Computed values

## SiHCl3 adsorbed on Si/Ti-terminated C54-TiSi2(131) (axes a < b < c)
r2SCAN+rVV10//rev-vdW-DF2 results
remark: the same calculation in rev-vdW-DF2 missed its lab check
adsorption energy (negative values indicate binding): -1.00 eV
formation energy E$_{f}$ with respect to gaseous HCl, SiH$_{4}$ and H$_{2}$: -3.54 eV

## the reaction CH2NH2* → CH2* + NH2* on W(110)
harmonic transition-state theory on RPBE//rev-vdW-DF2 results
log10 of the rate constant of the forward reaction in s⁻¹ at 200 °C: 6.2
log10 of the rate constant of the forward reaction in s⁻¹ at 300 °C: 7.5
log10 of the rate constant of the forward reaction in s⁻¹ at 400 °C: 8.4
log10(k$_{rev}$/s⁻¹) at 300 °C, per site at unit coverages: -2.5

## isolated neutral Cd–Tl atom pair, lowest electronic state found, classical scattering by the repulsive part of the potential, by centre-of-mass energy
scalar-relativistic MP2 results
remark: not checked against measurements
MTCS at 100 eV: 5.86 Å²
MTCS at 300 eV: 3.86 Å²

## amorphous SiO$_{2}$ (OH/Si = 1/6, modeled as Si$_{36}$O$_{75}$H$_{6}$), reaction Si-OH + H2 → Si-H + H2O of one molecule with one Si-OH bond, at one 1.6 Å bond picked for a low product, with the attacked Si bonded to 4 O, and the leaving O to 1 H and 1 Si at an angle of 118° to the bond
PBE0-D3(BJ) on r2SCAN+rVV10 geometries results
remark: the glass is a bond-switching model
calculated band gap E$_{g}$ at Γ of the pristine host (no molecule present): 8.08 eV
calculated reactant-state energy gap of the cell at the Gamma point (molecule alongside): 8.13 eV
calculated zone-center band gap of the reacted supercell: 8.18 eV

## SnP in I4mm
DFT-r2SCAN results
remark: not checked against measurements
A$_{FS}$ (sum of spin-up and spin-down): 24.2 Å⁻²
average Fermi velocity: 14.1 ×10⁵ m/s
density of states at the Fermi level: 0.245 states/(eV atom)

## gas-phase dissociation Sb(NMe2)3⁺ → Sb(NMe2)2 + NMe2⁺
ωB97M-V//ωB97X-D3(BJ) results
remark: not checked against measurements; a ground state's spin is unsure; the ion is taken intact, though it has a lower isomer
D(0 K): 4.04 eV

## Ru(0001) under a methylated silica monolayer that faces it with 2 metal-bound oxygens and 2 hydroxyl groups per Si8O12 cell, a model of a low-k dielectric
RPBE+D4 results
remark: not checked against measurements; an idealized interface; its dispersion energy is unsure
energy gained as the hydroxylated monolayer bonds to the metal and releases H2 (positive if favorable): 0.606 J/m²

## monoclinic HfO$_{2}$, N-on-O substitution, on the O site with 3 Hf neighbours at a mean 2.08 Å, net spin 1 μB at charge +4 and 0 μB at charge +3, in a metastable form at charge +4
HISS results
remark: it has rearranged away from the named sites; one charge is never the lowest (negative U); the host also self-traps holes; such barriers missed their lab check, and real ones can be far lower
classical barrier for hole capture at charge state +3 (configuration-coordinate diagram): 0.01 eV
ΔE$_{b}$ for h⁺ capture (Marcus), initial charge state +3: 0.01 eV